- Sr₃RhC₃P₂N in Pm, no. 6: HSE06 mean distance between the rhodium site and the 3 closest atoms 1.876 Å